Simulation summary

When YSc2AuN in P4/mmm is calculated with DFT-r2SCAN, the permittivity at 633 nm (ε1) is 5.1 and the permittivity at 633 nm (ε2) is 13.
We ran r²SCAN with spin–orbit coupling on Cs2CuP in Cmcm and found that its valence spin splitting is 0.00 meV, its valence spin splitting coefficient α is 0.00 eV Å, its conduction spin splitting is 0.00 meV and its conduction spin splitting coefficient α is 0.00 eV Å.